We ran DFT-LDA on the (11-20) face of RbMoTeO6 (P312, #149) (t_film = 10.7 Å) and found that its calculated smallest direct gap is 2.426 eV.
When the (100) surface of BaAg2Sn2 (I4/mmm) (9.6 Å film) is calculated with r2SCAN meta-GGA, the mean distance to the nearest neighbour is 2.927 Å, the distance between the film's outermost nuclei is 7.828 Å and the shortest distance between two atoms is 2.776 Å.
When the (110) face of Ag4Sn (I4/m, #87) (t_film = 13.8 Å) is calculated with HSE06 hybrid DFT, the density of states within about 0.2 eV of the Fermi level is 0.262 states/eV per atom.
We ran r²SCAN+D3(BJ)-ATM on substitutional Sc on the Ca site (Sc_Ca) (site 3 of 3) in SrCa3Cu4 (P3m1, #156) (site fraction 1/12) and found that its density of states within about 0.4 eV of the Fermi level is 0.610 states/eV per atom.
We ran r²SCAN+SOC on Zn substituting for Ga in Ca5Ga2Al (Fmmm) (1 in 8) (remark: doubtful: it includes the strain energy of another functional's geometry) and found that its substitution energy is 0.71 eV.
When the (11-20) face of Ti3VAl2N2 (P3m1, #156) (t_film = 4.4 Å) is calculated with HSE06 hybrid DFT (remark: doubtful: it includes the strain energy of another functional's geometry), the surface energy is 2.25 J/m2.
We ran r2SCAN meta-GGA on BaCaZnBi2 (Cmc2_1, #36) and found that its lattice constant a is 4.768 Å, its lattice constant b is 18.63 Å and its lattice constant c is 7.515 Å.
We ran DFT-LDA on Sn substituting for Ir in CsBaIrH6 (F-43m) (1 in 8) (remark: doubtful: the moment doesn't fit the electron count, so bands are partly filled on this k-mesh) and found that its net spin moment of the cell is 0.718 μB and its largest spin moment on one atom is 0.018 μB.
We ran GGA-PBEsol on substitutional Si on the As site (Si_As) in CaCu2As2 (P-3m1, #164) (site fraction 1/18) and found that its substitution energy is 0.77 eV.
When neutral antisite Ba on the La sublattice (Ba_La) in Ba4Mg5La (P4/mmm, #123) (40-site supercell) is calculated with r2SCAN meta-GGA, the density of states within about 0.4 eV of the Fermi level is 0.946 states/eV per atom.
We ran r2SCAN meta-GGA on H substituting for O (next to 2 Si) in Bi2Si3O9 (P63/m) (1 in 18) and found that its lattice constant a is 6.842 Å, its lattice constant c is 9.555 Å, its mean distance from the doped site to its 2 nearest neighbours is 1.702 Å and its change in volume per atom is 1.023 %.
When the (100) face of Rb2AgVSe4 (Fddd, #70) (t_film = 5.9 Å) is calculated with GGA-PBEsol, the largest spin moment on one atom is 1.786 μB.
When Hf2ZrTaS8 (P2/m) is calculated with r²SCAN+D3(BJ), the lattice constant a is 6.187 Å, the lattice constant b is 3.562 Å and the lattice constant c is 11.76 Å.
We ran GGA-PBEsol on substitutional As on the S site (As_S) (site 2 of 4) in Mg3Zn3S4Te2 (P3m1, #156) (site fraction 1/12) (remark: doubtful) and found that its net spin moment of the cell is 0.361 μB and its largest spin moment on one atom is 0.061 μB.
We ran GGA-PBEsol on the (100) face of Ta2Pd (P4/nmm, #129) (t_film = 8.2 Å) and found that its work function is 4.06 eV.
When the (100) surface of In2Te (Cmcm) (6.5 Å film) is calculated with MACE-MPA-0 (machine-learned potential), the surface energy is 0.24 J/m2.
We ran GGA-PBEsol on the (100) face of ZrNb2N (P4/nmm, #129) (t_film = 4.9 Å) and found that its density of states within about 0.2 eV of the Fermi level is 0.743 states/eV per atom.
We ran r2SCAN meta-GGA on the (100) face of Hf3Si2 (P4/mbm, #127) (t_film = 17.4 Å) and found that its calculated band gap is 0.00 eV.
We ran GGA-PBEsol on neutral antisite Cd on the Zn sublattice (Cd_Zn) in CdZnIn4O8 (R3m, #160) (56-atom host supercell, chemical potentials taken from the elemental phases) and found that its defect formation energy is 0.70 eV.
We ran HSE06 hybrid DFT on the (100) face of WCoNi2 (I4/mmm, #139) (t_film = 7.0 Å) (remark: doubtful: the cells may be in different spin or electronic states, so their differences needn't come from the stated change) and found that its density of states within about 0.2 eV of the Fermi level is 0.428 states/eV per atom.
We ran r2SCAN meta-GGA on Sc2Nb2BiAs (Cmcm, #63) and found that its density of states within about 0.4 eV of the Fermi level is 0.662 states/eV per atom and its energy of mixing from ScNbBi and ScNbAs in the I4/mmm structure is 57.52 meV/atom.
When the (100) surface of FeCo4Ni8 (C2/m) (11.6 Å film) is calculated with HISS (remark: doubtful: it includes the strain energy of another functional's geometry), the surface energy is 1.15 J/m2.
When substitutional La on the Ba site (La_Ba) in Ba2WInO6 (Fm-3m, #225) (site fraction 1/8) is calculated with r²SCAN+D3(BJ)-ATM (remark: doubtful: the average over energy may be far from the value at the Fermi level itself, and can even change the other way), the density of states within about 0.4 eV of the Fermi level is 0.592 states/eV per atom.
We ran N12 on the neutral Pb self-interstitial (Pb_i) in Pb4S3Se (Fmm2, #42) (32-atom host supercell, chemical potentials taken from the elemental phases) (remark: doubtful: it includes the strain energy of another functional's geometry) and found that its defect formation energy is 2.81 eV.